With DFT-r2SCAN, we obtain for Ge₂SiC₂ (space group R3m) (remark: doubtful: it includes the strain energy of another functional's geometry) a formation enthalpy of 0.81 eV/atom.